Q: What does r²SCAN give for oxygen-vacancy–fluorine complex near the interface of an amorphous Al$_2$O$_3$ film on amorphous SiO$_2$ (2.6 Å from interface 1 on the amorphous Al$_2$O$_3$ side) (remark: one site in one model; a nearby site is lower; a lower state of another sort isn't counted; a lower structure may be missing; not checked against measurements)?
A: The fluorine binding energy with respect to interstitial F 5.1 Å into amorphous Al$_2$O$_3$ (positive = bound), Fermi level at the valence-band maximum of amorphous Al$_2$O$_3$ is 2.39 eV.